Simulation summary

We ran r2SCAN+rVV10 on wurtzite GaN with Mg on 4.17% of the cation sites and Nb on 2.08% of the cation sites (stress-free, one quasi-random Ga45Mg2NbN48 cell) and found that its volume per cation site is 22.85 Å³, its c/a ratio is 1.624 and its mean internal parameter u is 0.3774.
When a hydrogen–vacancy defect pair (Hᵢ–V_{Mg}) in B1 MgO (in its lowest form at each charge) is calculated with HSEsol (remark: not checked against measurements), the relaxation volume (charge 0) is 1.6 Å³.
When the gas-phase reaction Zn(NMe2)2 + H2O → Zn(NMe2)(OH) + HNMe2 is calculated with PBE0-D3(BJ) (remark: not checked against measurements; the saddle lies below the separated products; the reactants first form a complex; the barrier from the reactants' complex may be much higher), the activation enthalpy at 298 K (one step, from separated reactants) is -31.9 kJ/mol and the activation entropy at 298 K and 1 bar (one step, from separated reactants) is -144 J/(mol K).
When an isolated neutral Co–Tl atom pair (lowest electronic state found, relative to the separate atoms) is calculated with scalar-relativistic PBE0 (remark: not checked against measurements; lacks spin-orbit coupling, which matters here), the interaction energy (1 Å apart) is 183.1 eV, the interaction energy (1.1 Å apart) is 118.6 eV, the interaction energy (1.2 Å apart) is 77.56 eV, the interaction energy (1.3 Å apart) is 50.48 eV, the interaction energy (1.4 Å apart) is 32.79 eV and the interaction energy (1.5 Å apart) is 21.28 eV.
We ran DFT-PBEsol on the band of the O-H stretch of hydrogen-bonded OH bonded to three Al (one mode per cell) on a-Al₂O₃ with 7.2 surface OH sites per nm² (1.1 nm² cell) (remark: not checked against measurements; one small patch, and a learned potential made the glass) and found that its infrared intensity (per cell, field normal to the surface) is 2.5 km/mol.
We ran r2SCAN on r2SCAN+rVV10 geometries on a C atom (in C2H5Zn; bonded to 3 H and C) of reacted ZnEt2 (split into C2H5Zn (on Rh) and C2H5 (on Rh)) on pristine Rh(111) (coverage 1.01 per nm²) (remark: other products may be lower) and found that its Bader charge of C (ground state) is 0.02 e.
When gas-phase ion-pair production with cation rearrangement (e⁻ + WH₃ → WH₂⁺ + H⁻ + e⁻) is calculated with ωB97M-V//ωB97X-D3(BJ) (remark: not checked against measurements), the thermochemical threshold energy at 0 K is 10.48 eV.
We ran DFT-r2SCAN on cubic C in Fd3̄m, No. 227 (under a constant hydrostatic pressure of 8 GPa, in shear on (111) along [11-2], other stresses relaxed, stress and strain counted from the hydrostatic state) and found that its distance between the C-C neighbours that the load stretches most (at 0% shear strain) is 1.532 Å, its distance between the C-C neighbours that the load stretches most (at 1.4% shear strain) is 1.537 Å, its distance between the C-C neighbours that the load stretches most (at 3.5% shear strain) is 1.546 Å, its distance between the C-C neighbours that the load stretches most (at 7% shear strain) is 1.559 Å, its distance between the C-C neighbours that the load stretches most (at 10.5% shear strain) is 1.573 Å and its distance between the C-C neighbours that the load stretches most (at 14% shear strain) is 1.586 Å.
We ran DFT-r2SCAN on an O atom (bonded to 1 In, 1 Ga and 1 Zn; 3.25 Å from the defect) at an O vacancy (charge 0; the missing O was bonded to 1 Ga and 2 Zn; nearest metals Zn at 1.7 Å, Ga at 1.9 Å, Zn at 2.5 Å, Zn at 3.3 Å and Ga at 3.8 Å) in low-density a-InGaZnO₄ model with ρ = 5.53 g·cm⁻³ (remark: not checked against measurements; a learned potential made the glass; it may ionize in a larger cell; with the core hole its sign may differ) and found that its initial-state O 1s binding-energy shift (relative to its element's mean in the defect-free film) is -0.67 eV and its initial-state O 1s binding-energy shift (relative to the same atom without the defect) is -0.20 eV.
When an N vacancy near the interface of Si2N2O on Si(001) (0.4 Å into the Si from interface 2, at a site bonded to 3 Si) is calculated with DFT-HSE06 (remark: one site in one model), the net spin moment (charge state +3) is 0.00 μB, the shortest distance across the vacancy, Si-Si (charge state +3) is 2.43 Å and the largest Hirshfeld spin of one atom, on Si (charge state +3) is 0.24 μB.
We ran DFT-HSE06 on zinc replacing tin (Zn_{Sn}) in α-SnO and found that its distance from the Zn atom to its nearest neighbour, O (charge 0) is 2.01 Å and its displacement of the Zn atom from the lattice site (charge 0) is 0.57 Å.
We ran ωB97M-V//ωB97X-D3(BJ) on the gas-phase dissociative electron attachment e⁻ + ZrF4(SMe2) → ZrF3(SMe2) + F⁻ (remark: not checked against measurements) and found that its thermochemical threshold energy at 0 K is 3.40 eV.
We ran r2SCAN+rVV10 on the reaction C2H4(g) → C2H4* (addition to dangling bonds; one C atom bonds to each site) at two top atoms that surface each other across a trough (bare Si and bare C) on otherwise H-passivated 4H-SiC(112̄0) (1.07 nm² cell) and found that its length of the new C-Si bond in the product is 1.90 Å and its length of the new C-C bond in the product is 1.58 Å.
We ran DFT-r2SCAN on layered hexagonal AlN alloyed with B (4.17% of the cation sublattice), flat layers imposed (stress-free, one quasi-random Al46B2N48 cell) (remark: not checked against measurements) and found that its energy relative to the wurtzite phase is 264.4 meV per formula unit.
When an O atom (bonded to 2 In and 2 Zn; 3.06 Å from the defect) at an O vacancy holding one H (charge -1; as H on metal; the missing O was bonded to 3 In; nearest metals In at 2.1 Å, In at 2.1 Å, In at 2.2 Å, Ga at 3.3 Å and In at 3.3 Å) in amorphous In-Ga-Zn oxide (In:Ga:Zn = 2:1:2) is calculated with DFT-r2SCAN (remark: not checked against measurements; a learned potential made the glass; metals trap two of the electrons, and in HSE06 such forms are almost never as stable as charge +1; without the cell's charged background, about 0.2 eV higher per unit of positive charge; with the core hole its sign may differ), the initial-state O 1s binding-energy shift (relative to its element's mean in the defect-free film) is 0.43 eV and the initial-state O 1s binding-energy shift (relative to the same atom without the defect) is -0.04 eV.
When an isolated neutral In–Sb atom pair (lowest electronic state found, relative to the separate atoms) is calculated with scalar-relativistic r2SCAN (remark: not checked against measurements), the interaction energy (1.4 Å apart) is 48.62 eV, the interaction energy (1.5 Å apart) is 31.66 eV, the interaction energy (1.6 Å apart) is 20.54 eV, the interaction energy (1.8 Å apart) is 8.207 eV, the interaction energy (2 Å apart) is 2.676 eV and the interaction energy (2.2 Å apart) is 0.171 eV.
We ran optB88-vdW//rev-vdW-DF2 on cyclo[CH(CH₂CH₃)CH₂CH₂CH₂CH₂]* → cyclo[C(CH₂CH₃)CH₂CH₂CH₂CH₂]* + H* on Mo(110) (remark: the same calculation in rev-vdW-DF2 missed its lab check) and found that its activation barrier from the adsorbed reactant is 0.93 eV and its energy of the transition state relative to the gas-phase reactant is 0.06 eV.
When the MoF₄ + HF abstraction channel of the gas-phase H + MoF₅ reaction is calculated with PBE0-D3(BJ)//ωB97X-D3(BJ) (remark: the same calculation in ωB97M-V missed its lab check on activation energies), the activation enthalpy at 298 K (from separated reactants, triplet path) is 27.6 kJ/mol.
We ran ωB97M-V//r2SCAN+rVV10 on the reaction C3H9Si* + H2O → C3H10OSi + H* at a full inhibitor layer of methoxytrimethylsilane (bound by SiMe3(OMe) + H* → SiC3H9* + CH4O; 2.5 per nm²) on a-HfO₂ slab with 6.7 surface OH per nm² (1.19 nm² cell) (remark: r2SCAN+rVV10 missed its lab check on layers' densities and losses; one patch of a glass that a learned potential made) and found that its activation barrier (from the adsorbed state) is 2.18 eV, its transition-state energy (relative to the separated reactants) is 1.16 eV, its reaction energy (from the separated reactants to the adsorbed products) is -0.22 eV, its reaction energy (from the separated reactants to the separated products) is 0.51 eV and its desorption energy of the gaseous product is 0.73 eV.
We ran r2SCAN-D4//ωB97X-D3(BJ) on the gas-phase dissociative electron attachment e⁻ + CMe → C⁻ + CH3 (remark: not checked against measurements) and found that its thermochemical threshold energy at 0 K is 2.16 eV.
We ran r2SCAN + Boltzmann transport on hexagonal Re₃N in P6̄m2, No. 187 (remark: this method missed its lab check) and found that its electron mean free path at 295 K, as ρλ over the phonon-limited resistivity (along a) is 6.22 nm, its electron mean free path at 295 K, as ρλ over the phonon-limited resistivity (along c) is 5.76 nm, its current-weighted electron mean free path at 295 K (along a) is 6.85 nm and its current-weighted electron mean free path at 295 K (along c) is 6.00 nm.
When the W-decorated (112̄1)[11̄00] symmetric tilt grain boundary in hcp Ru (substituting for Ru, 2.39 solute atoms per nm²) is calculated with PBEsol + Landauer transport (remark: the same calculation in r2SCAN missed its lab check on pure metals' clean boundaries; may not be converged), the specific resistance added to the clean boundary's is 0.053 fΩ m², the specific resistance is 0.451 fΩ m², the mean electron reflection probability is 41.3 % and the Landauer conductance per area is 0.9159 ×10¹⁵ S/m².
When the gas-phase ion-pair formation e⁻ + (SiMeCl2)2 → SiMeCl2⁺ + SiMeCl2⁻ + e⁻ (parent molecule: 1,1,2,2-tetrachloro-1,2-dimethyldisilane) is calculated with r2SCAN-D4//ωB97X-D3(BJ) (remark: not checked against measurements), the thermochemical threshold energy at 0 K is 8.48 eV.
We ran PBE0-D3(BJ) on gaseous PFCl2 and found that its dipole moment is 0.70 D, its HOMO energy is -8.47 eV, its calculated HOMO-LUMO gap is 7.13 eV, its zero-point energy is 16.0 kJ/mol, its standard entropy at 298 K is 309 J/(mol K) and its harmonic wavenumber of the strongest infrared band is 516 cm-1.
When the gas-phase dissociative ionization e⁻ + Bi(NMe2) → Bi + NMe2⁺ + 2 e⁻ is calculated with PBE0-D3(BJ)//ωB97X-D3(BJ) (remark: not checked against measurements; a ground state's spin is unsure; the ion is taken intact, though it has a lower isomer), the thermochemical threshold energy at 0 K is 10.22 eV.
We ran r2SCAN+rVV10//rev-vdW-DF2 on the splitting of surface-bound MoH into surface-bound Mo and H atoms on (101̄1)-oriented, Si-terminated hexagonal MoSi₂ (remark: the same calculation in rev-vdW-DF2 missed its lab check; the barrier may be too low, as DFT didn't follow the whole path) and found that its activation barrier from the adsorbed reactant is 0.40 eV.
When Si (Fd-3m) is measured, the defect level below the conduction band is 0.032 eV (for Na, donor, interstitial, implanted, annealed 670 C) and the defect level below the conduction band is 0.032 eV (for Na, donor, interstitial, ion-implanted, annealed 670 C). When a sodium interstitial (Naᵢ) in c-Si is calculated with DD-RSH-CAM + a hydrogenic model with r2SCAN's band mass (remark: a lower state may be missing; this method missed its lab check), the transition level above valence band (+1/0) is 1.06 eV and the transition level below conduction band (+1/0) is 0.03 eV.
We ran r2SCAN+rVV10//rev-vdW-DF2 on CH₃CCH₃ adsorbed on the W (110) facet (remark: the same calculation in rev-vdW-DF2 missed its lab check) and found that its formation energy (against CH4(g) and H2(g)) is 1.48 eV.
When the appearance of I⁺ from gaseous InFI₂ under electron impact (co-products: InFI + 2 e⁻) is calculated with B2GP-PLYP-D3(BJ)//ωB97X-D3(BJ) (remark: not checked against measurements), the thermochemical threshold energy at 0 K is 12.84 eV.
When a Ga atom (bonded to 4 O at 1.82 to 1.87 Å) in amorphous 1:3:6 indium-gallium-zinc oxide (defect-free, quenched sample 1) is calculated with DFT-r2SCAN (remark: such values missed their lab check; a learned potential made the glass), the quadrupole coupling C_Q of ⁷¹Ga is 24.0 MHz and the field-gradient asymmetry η is 0.38.
We ran DFT-r2SCAN on the Σ11(332)[11̄0] symmetric tilt boundary in an fcc Al bicrystal (remark: not checked against measurements) and found that its work of separation is 1.48 J/m².
We ran r2SCAN on r2SCAN+rVV10 geometries on an Al atom (in C5H14AlO; bonded to O and 2 C, and to O of the surface) of reacted AlMe2(OiPr) (turned into C5H14AlO (with H from the slab, on O)) on TiN(111) with a mixed O/OH termination (O:OH = 2:1) filling all sites of the next N layer (coverage 1.08 per nm²) (remark: an idealized termination; other products may be lower) and found that its Bader charge of Al (ground state) is 2.38 e.